DFT results

Formula; Symmetry; System; Method; Remark; Result
VRu5; P1; -; optB88-vdW; -; computed band gap 0.0 eV
Zr3NbCo8; #160; tantalum-on-zirconium substitution (next to 12 Co, 1 Nb and 3 Zr), 16.7% Ta doping; r²SCAN; -; "lattice parameter a 4.793 angstrom; cell length c 23.48 angstrom; average bond length at the dopant site (16 nearest neighbors) 2.832 angstrom; volumetric strain based on volume per atom -0.955 %"
MgHgZn4Te6; #156; gold-on-magnesium substitution, on 1 of 4 sublattice sites; r2SCAN+rVV10; doubtful: the moment doesn't fit the electron count, so bands are partly filled on this k-mesh; "net spin magnetization integrated over the cell 0.517 Bohr magnetons; maximum spin magnetic moment on a single atom 0.079 Bohr magnetons"
Te2Se; #160; isolated sheet, layer count 1; DFT-LDA; doubtful; CBM depth below vacuum 5.1 eV
2H-tantalum diselenide; -; gadolinium-on-tantalum substitution, on 1 of 8 sublattice sites; optB88-vdW+U; -; "DOS within ~0.4 eV of EF 0.563 states/eV per atom; spin polarization ratio near the Fermi energy 2.56 %; net spin magnetization integrated over the cell 7.069 Bohr magnetons; maximum spin magnetic moment on a single atom 6.879 Bohr magnetons"
rhombohedral perovskite LaNiO3; -; chromium-on-nickel substitution, on 1 of 8 sublattice sites; r²SCAN; -; "DOS within ~0.4 eV of EF 0.168 states/eV per atom; spin polarization ratio near the Fermi energy 92.28 %; net spin magnetization integrated over the cell 10 Bohr magnetons; maximum spin magnetic moment on a single atom 1.994 Bohr magnetons"
Sc5InN6; #47; carbon-on-nitrogen substitution (site 2 of 4), on 1 of 12 sublattice sites; HSE; doubtful: the k-mesh, or the interpolation on it, may be too coarse; computed largest gap near EF 1.071 eV
MgCd2Hg2S5(100); #119; 4.1 Å slab; GGA-PBEsol; -; ionization energy 5.8 eV
IrCo3Ni2(11-20); #156; 3.8 Å slab; HISS; doubtful: the run may have ended in a false, metastable or unconverged electronic or spin state; total magnetic moment per atom 1.5 μB/atom
Tl5BiTe4(110); #12; 8.8 Å slab; HSE; -; computed min. direct gap 1.510 eV
Sr6ZnBi2(10-10); #189; 22.9 Å slab; HSE; doubtful; DOS within ~0.2 eV of EF 0.405 states/eV per atom
Sb3AsS6; -; neutral sulfur vacancy (site 5 of 6) in a sheet, 40-atom supercell; MS-B86bl; doubtful; ionization energy 5.2 eV
alpha-molybdenum diboride(11-20); -; 4.5 Å slab; GGA-PBEsol; -; γ_surf 2.6 J m⁻²
NbVAu; #65; -; r²SCAN; -; "vt (polycrystal) 2.245 km/s; Debye temperature derived from elastic moduli 297.8 K"
Ba2SrAg(010); #62; 11.1 Å slab; DFT-LDA; -; DOS within ~0.2 eV of EF 1.431 states/eV per atom
Hf3STe5; P3m1; As substituting for Te (site 5 of 5), 1 in 20; r2SCAN+D3(BJ); -; energy of substitution 1.2 eV
Na2H4AlO4Cl; #129; neutral aluminum vacancy, 48-atom supercell; DD-RSH-CAM; doubtful; computed largest gap near EF 7.129 eV
ordered MoS1.5Te0.5; #26; isolated sheet, 2-layer; DFT-LDA; doubtful; ionization energy 5.9 eV
NbW2; #164; -; r2SCAN+SOC; -; DOS within ~0.4 eV of EF 0.464 states/eV per atom
Y3Pd2(100); #127; 3.8 Å slab; optB88-vdW; -; DOS within ~0.2 eV of EF 1.175 states/eV per atom
In2ZrTe3(010); #12; 6.4 Å slab; vdW-DF3-opt2; -; electron work function 4.6 eV
CuIn2Se3Cl(010); #8; 10.2 Å slab; TM; -; ionization energy 5.4 eV
ScZn2SbO6; #146; neutral zinc vacancy (site 2 of 2), 40-site supercell, all Δμ = 0 relative to the elemental phases; MS1; doubtful: it includes the strain energy of another functional's geometry; formation energy E_f 5.3 eV
Zr2VN2(110); #12; 8.2 Å slab; r²SCAN; -; "mean nearest-neighbour (NN) spacing 2.030 angstrom; vertical distance between the film's topmost and bottommost nuclei 7.685 angstrom; shortest interatomic distance d_min 1.876 angstrom"
Sr6ZrO8; #225; -; rSCAN; doubtful: it includes the strain energy of another functional's geometry; formation energy per atom -3.2 eV/atom
LaScAu4In2; #166; palladium-on-gold substitution (14-fold site), on 1 of 16 sublattice sites; r²SCAN; -; energy of substitution -0.3 eV
SnCd3Se4; #121; -; WC; doubtful: it includes the strain energy of another functional's geometry; formation energy per atom -0.4 eV/atom
TiFe3Al2(110); #123; 12.2 Å slab; GGA-PBEsol; -; total magnetic moment per atom 0.3 μB/atom
ordered PbSe0.5Te0.5(100); #59; 13.3 Å slab; r2SCAN+rVV10+SOC; doubtful: it includes the strain energy of another functional's geometry; γ_surf 0.4 J m⁻²
Ga7P6Sb; R3m; neutral Sb-on-Ga antisite (site 4 of 7), 42-atom cell; r²SCAN; -; "mean outward displacement of first-shell atoms from the defect site 0.273 angstrom; maximum host-atom displacement Δr_max 0.321 angstrom"
CoNi2Zn; I4/mmm; (100) surface, 5.3 Å film; r²SCAN; -; "mean nearest-neighbour (NN) spacing 2.455 angstrom; vertical distance between the film's topmost and bottommost nuclei 3.878 angstrom; shortest interatomic distance d_min 2.422 angstrom"
IrCo5(10-10); #189; 7.5 Å slab; GGA-PBEsol; -; γ_surf 2.9 J m⁻²